Simulation summary

an optimally tuned hybrid (PBE-based) run on Pd2SeI2 (P41212, #92) finished: optimally tuned αSR = 39.4 %, spatial spread of the Wannier orbital on which the hybrid functional is tuned = 2.30 Å²
r2SCAN+U run on Ac2Cu2O5 (Pbam, #55) finished: incompressibility = 144 GPa
Boltzmann equation in r2SCAN+U run on LaNiO2(O2) (P-1, #2) finished: off-diagonal share of the phonon thermal conductivity at 300 K in an r2SCAN+U BTE calculation = 2.73 %, r2SCAN+U BTE mode-averaged phonon linewidth normalized by frequency at 300 K = 2.53 %
r2SCAN run on Ag4Au4Cd (I4/mmm, #139) finished: ΔEf = -0.10 eV per atom
r2SCAN run on RuO2 (Pa-3) finished: ΔEf = -1.12 eV per atom; vs lab value: RuO2 (tetragonal, P42/mnm): formation enthalpy -305 kJ/mol (298 K)
r2SCAN+rVV10 run on InGa2P3 (P3m1) finished: ΔEf = -0.42 eV per atom
r2SCAN run on La2FeRhO6 (P21/c) (remark: the magnetic order is undecided) finished: magnetic moment = 0.50 μB/atom
r2SCAN+U run on CrTiTaO6 (P42nm) finished: volume per atom = 10.7 Å^3/atom